Simulation summary

- single gas-phase pair of neutral Co and Lu atoms, lowest electronic state found, relative to the separate atoms: scalar-relativistic CCSD(T) (remark: not checked against measurements; less sure, as one determinant describes the pair poorly) pair potential V(r) at r = 1.4 Å 12.24 eV, pair potential V(r) at r = 1.5 Å 6.046 eV
- an isolated pair of neutral V and Zr atoms, lowest electronic state found, relative to the separate atoms: scalar-relativistic PBE0 (remark: not checked against measurements) pair potential V(r) at r = 2 Å -1.780 eV
- an isolated pair of neutral O and Os atoms, lowest electronic state found, relative to the separate atoms: scalar-relativistic CCSD(T) (remark: not checked against measurements; lacks spin-orbit coupling, which matters here) pair potential V(r) at r = 0.8 Å 145.1 eV, pair potential V(r) at r = 0.9 Å 79.85 eV, pair potential V(r) at r = 1 Å 42.83 eV, pair potential V(r) at r = 1.1 Å 21.16 eV, pair potential V(r) at r = 1.2 Å 8.371 eV, pair potential V(r) at r = 1.3 Å 1.030 eV
- single gas-phase pair of neutral Si and Br atoms, lowest electronic state found, relative to the separate atoms: scalar-relativistic LDA (remark: not checked against measurements) pair potential V(r) at r = 1.8 Å -2.422 eV, pair potential V(r) at r = 2 Å -4.226 eV
- single gas-phase pair of neutral Te and Hf atoms, lowest electronic state found, relative to the separate atoms: scalar-relativistic Hartree-Fock (remark: not checked against measurements; lacks spin-orbit coupling, which matters here) pair potential V(r) at r = 1.8 Å 11.80 eV, pair potential V(r) at r = 2 Å 3.448 eV, pair potential V(r) at r = 2.2 Å -0.398 eV, pair potential V(r) at r = 2.4 Å -1.847 eV
- single gas-phase pair of neutral Na and Pb atoms, lowest electronic state found, relative to the separate atoms: scalar-relativistic CCSD(T) (remark: not checked against measurements; lacks spin-orbit coupling, which matters here) pair potential V(r) at r = 1.5 Å 15.45 eV, pair potential V(r) at r = 1.6 Å 10.61 eV, pair potential V(r) at r = 1.8 Å 4.882 eV, pair potential V(r) at r = 2 Å 1.924 eV, pair potential V(r) at r = 2.2 Å 0.342 eV, pair potential V(r) at r = 2.4 Å -0.490 eV
- single gas-phase pair of neutral Ni and I atoms, lowest electronic state found, relative to the separate atoms: scalar-relativistic MP2 (remark: not checked against measurements) pair potential V(r) at r = 0.3 Å 9112.4 eV, pair potential V(r) at r = 0.9 Å 257.2 eV, pair potential V(r) at r = 1 Å 155.1 eV, pair potential V(r) at r = 1.1 Å 94.63 eV, pair potential V(r) at r = 1.2 Å 58.71 eV, pair potential V(r) at r = 1.3 Å 36.70 eV
- single gas-phase pair of neutral He and Rh atoms, lowest electronic state found, relative to the separate atoms: scalar-relativistic PBE0 (remark: not checked against measurements) pair potential V(r) at r = 0.07 Å 10564.3 eV, pair potential V(r) at r = 0.1 Å 6143.5 eV, pair potential V(r) at r = 0.125 Å 4238.8 eV, pair potential V(r) at r = 0.15 Å 3070.0 eV, pair potential V(r) at r = 0.2 Å 1799.5 eV, pair potential V(r) at r = 0.25 Å 1169.1 eV
- single gas-phase pair of neutral B and Mo atoms, lowest electronic state found, relative to the separate atoms: scalar-relativistic CCSD(T) (remark: not checked against measurements) pair potential V(r) at r = 0.4 Å 865.3 eV, pair potential V(r) at r = 0.45 Å 624.9 eV, pair potential V(r) at r = 0.5 Å 462.7 eV, pair potential V(r) at r = 0.6 Å 268.4 eV, pair potential V(r) at r = 0.7 Å 160.5 eV, pair potential V(r) at r = 0.8 Å 95.76 eV
- single gas-phase pair of neutral Ba and Pb atoms, lowest electronic state found, relative to the separate atoms: scalar-relativistic ωB97M-V (remark: not checked against measurements; lacks spin-orbit coupling, which matters here) pair potential V(r) at r = 2 Å 8.975 eV, pair potential V(r) at r = 2.2 Å 3.830 eV, pair potential V(r) at r = 2.4 Å 1.363 eV, pair potential V(r) at r = 2.6 Å 0.316 eV, pair potential V(r) at r = 2.8 Å -0.459 eV
- single gas-phase pair of neutral Co and Mo atoms, lowest electronic state found, relative to the separate atoms: scalar-relativistic LDA (remark: not checked against measurements) pair potential V(r) at r = 0.6 Å 987.7 eV, pair potential V(r) at r = 0.7 Å 528.2 eV, pair potential V(r) at r = 0.8 Å 292.1 eV, pair potential V(r) at r = 0.9 Å 167.1 eV, pair potential V(r) at r = 1 Å 96.97 eV, pair potential V(r) at r = 1.1 Å 55.59 eV
- single gas-phase pair of neutral Se and Rb atoms, lowest electronic state found, relative to the separate atoms: scalar-relativistic Hartree-Fock (remark: not checked against measurements) pair potential V(r) at r = 1.3 Å 53.83 eV, pair potential V(r) at r = 1.4 Å 37.15 eV, pair potential V(r) at r = 1.5 Å 26.01 eV, pair potential V(r) at r = 1.6 Å 18.55 eV, pair potential V(r) at r = 1.8 Å 9.700 eV, pair potential V(r) at r = 2 Å 4.504 eV
- single gas-phase pair of neutral Ag and Pt atoms, lowest electronic state found, relative to the separate atoms: scalar-relativistic LDA (remark: not checked against measurements) pair potential V(r) at r = 0.9 Å 442.4 eV, pair potential V(r) at r = 1 Å 274.7 eV
- single gas-phase pair of neutral As and I atoms, lowest electronic state found, relative to the separate atoms: scalar-relativistic LDA (remark: not checked against measurements) pair potential V(r) at r = 0.3 Å 10315.3 eV, pair potential V(r) at r = 0.35 Å 6994.7 eV, pair potential V(r) at r = 0.4 Å 4909.0 eV, pair potential V(r) at r = 0.45 Å 3453.1 eV, pair potential V(r) at r = 0.5 Å 2498.7 eV, pair potential V(r) at r = 0.6 Å 1413.8 eV
- single gas-phase pair of neutral Be and V atoms, lowest electronic state found, relative to the separate atoms: scalar-relativistic CCSD(T) (remark: not checked against measurements; less sure, as one determinant describes the pair poorly) pair potential V(r) at r = 1.2 Å 8.758 eV
- single gas-phase pair of neutral Li and Ru atoms, lowest electronic state found, relative to the separate atoms: scalar-relativistic CCSD(T) (remark: not checked against measurements) pair potential V(r) at r = 1.4 Å 3.464 eV, pair potential V(r) at r = 1.5 Å 2.001 eV, pair potential V(r) at r = 1.6 Å 0.986 eV, pair potential V(r) at r = 1.8 Å -0.381 eV, pair potential V(r) at r = 2 Å -1.163 eV
- single gas-phase pair of neutral K and Sb atoms, lowest electronic state found, relative to the separate atoms: scalar-relativistic ωB97M-V (remark: not checked against measurements) pair potential V(r) at r = 1.2 Å 80.07 eV, pair potential V(r) at r = 1.3 Å 55.01 eV, pair potential V(r) at r = 1.4 Å 37.71 eV, pair potential V(r) at r = 1.5 Å 25.89 eV, pair potential V(r) at r = 1.6 Å 17.87 eV, pair potential V(r) at r = 1.8 Å 8.669 eV
- single gas-phase pair of neutral Pb and Bi atoms, lowest electronic state found, relative to the separate atoms: scalar-relativistic Hartree-Fock (remark: not checked against measurements) pair potential V(r) at r = 0.45 Å 8695.7 eV, pair potential V(r) at r = 0.5 Å 6125.2 eV, pair potential V(r) at r = 0.6 Å 3315.5 eV, pair potential V(r) at r = 0.7 Å 1929.1 eV, pair potential V(r) at r = 0.8 Å 1165.9 eV, pair potential V(r) at r = 0.9 Å 728.2 eV
- an isolated pair of neutral As and Ba atoms, lowest electronic state found, relative to the separate atoms: scalar-relativistic r2SCAN (remark: not checked against measurements) pair potential V(r) at r = 1.3 Å 68.08 eV, pair potential V(r) at r = 1.4 Å 46.01 eV, pair potential V(r) at r = 1.5 Å 30.76 eV, pair potential V(r) at r = 1.6 Å 20.32 eV, pair potential V(r) at r = 1.8 Å 8.135 eV, pair potential V(r) at r = 2 Å 2.170 eV
- single gas-phase pair of neutral Mg and In atoms, lowest electronic state found, relative to the separate atoms: scalar-relativistic CCSD(T) (remark: not checked against measurements) pair potential V(r) at r = 1.8 Å 5.740 eV, pair potential V(r) at r = 2 Å 2.852 eV, pair potential V(r) at r = 2.2 Å 1.241 eV, pair potential V(r) at r = 2.4 Å 0.381 eV, pair potential V(r) at r = 2.6 Å -0.044 eV, pair potential V(r) at r = 2.8 Å -0.223 eV
- an isolated pair of neutral Cu and Y atoms, lowest electronic state found, relative to the separate atoms: scalar-relativistic ωB97M-V (remark: not checked against measurements) pair potential V(r) at r = 0.25 Å 11436.9 eV, pair potential V(r) at r = 0.3 Å 7390.1 eV, pair potential V(r) at r = 0.35 Å 4932.9 eV, pair potential V(r) at r = 0.4 Å 3443.6 eV, pair potential V(r) at r = 0.45 Å 2457.2 eV, pair potential V(r) at r = 0.5 Å 1792.3 eV
- an isolated pair of neutral Zn and Te atoms, lowest electronic state found, relative to the separate atoms: scalar-relativistic ωB97M-V (remark: not checked against measurements) pair potential V(r) at r = 2.2 Å -0.530 eV, pair potential V(r) at r = 2.4 Å -0.691 eV
- single gas-phase pair of neutral Mg and Zn atoms, lowest electronic state found, relative to the separate atoms: scalar-relativistic CCSD(T) (remark: not checked against measurements) pair potential V(r) at r = 1.1 Å 38.69 eV, pair potential V(r) at r = 1.2 Å 26.44 eV, pair potential V(r) at r = 1.3 Å 18.76 eV, pair potential V(r) at r = 1.4 Å 13.71 eV, pair potential V(r) at r = 1.5 Å 10.25 eV, pair potential V(r) at r = 1.6 Å 7.704 eV
- an isolated pair of neutral Ge and Sb atoms, lowest electronic state found, relative to the separate atoms: scalar-relativistic ωB97M-V (remark: not checked against measurements) pair potential V(r) at r = 1.3 Å 46.56 eV, pair potential V(r) at r = 1.4 Å 29.91 eV, pair potential V(r) at r = 1.5 Å 18.81 eV, pair potential V(r) at r = 1.6 Å 11.31 eV, pair potential V(r) at r = 1.8 Å 2.844 eV, pair potential V(r) at r = 2 Å -0.769 eV
- single gas-phase pair of neutral Se and I atoms, lowest electronic state found, relative to the separate atoms: scalar-relativistic MP2 (remark: not checked against measurements) pair potential V(r) at r = 2.4 Å -2.145 eV
- single gas-phase pair of neutral O and Ne atoms, lowest electronic state found, relative to the separate atoms: scalar-relativistic r2SCAN (remark: not checked against measurements) pair potential V(r) at r = 0.3 Å 862.5 eV, pair potential V(r) at r = 0.35 Å 600.1 eV, pair potential V(r) at r = 0.4 Å 423.1 eV, pair potential V(r) at r = 0.45 Å 302.3 eV, pair potential V(r) at r = 0.5 Å 218.3 eV, pair potential V(r) at r = 0.6 Å 118.0 eV
- single gas-phase pair of neutral Li and Hf atoms, lowest electronic state found, relative to the separate atoms: scalar-relativistic Hartree-Fock (remark: not checked against measurements) pair potential V(r) at r = 0.4 Å 680.4 eV, pair potential V(r) at r = 0.45 Å 489.3 eV, pair potential V(r) at r = 0.5 Å 358.7 eV, pair potential V(r) at r = 0.6 Å 204.4 eV
- an isolated pair of neutral Cd and Xe atoms, lowest electronic state found, relative to the separate atoms: scalar-relativistic PBE0 (remark: not checked against measurements) pair potential V(r) at r = 3.75 Å 0.039 eV
- single gas-phase pair of neutral Mg and La atoms, lowest electronic state found, relative to the separate atoms: scalar-relativistic r2SCAN (remark: not checked against measurements; r2SCAN's free La atom has a configuration that isn't the lowest in CCSD(T)) pair potential V(r) at r = 2.6 Å 0.054 eV, pair potential V(r) at r = 2.8 Å -0.344 eV
- single gas-phase pair of neutral Tc and Bi atoms, lowest electronic state found, relative to the separate atoms: scalar-relativistic ωB97M-V (remark: not checked against measurements) pair potential V(r) at r = 0.4 Å 8057.1 eV, pair potential V(r) at r = 0.45 Å 5634.1 eV, pair potential V(r) at r = 0.5 Å 4057.1 eV, pair potential V(r) at r = 0.6 Å 2259.0 eV, pair potential V(r) at r = 0.7 Å 1313.7 eV, pair potential V(r) at r = 0.8 Å 780.1 eV
- single gas-phase pair of neutral Cu and Os atoms, lowest electronic state found, relative to the separate atoms: scalar-relativistic ωB97M-V (remark: not checked against measurements) pair potential V(r) at r = 0.8 Å 427.3 eV, pair potential V(r) at r = 0.9 Å 251.8 eV
- single gas-phase pair of neutral Al and Zr atoms, lowest electronic state found, relative to the separate atoms: scalar-relativistic CCSD(T) (remark: not checked against measurements) pair potential V(r) at r = 0.6 Å 587.3 eV, pair potential V(r) at r = 0.7 Å 354.1 eV, pair potential V(r) at r = 0.8 Å 230.1 eV, pair potential V(r) at r = 0.9 Å 156.6 eV, pair potential V(r) at r = 1 Å 106.8 eV, pair potential V(r) at r = 1.1 Å 71.67 eV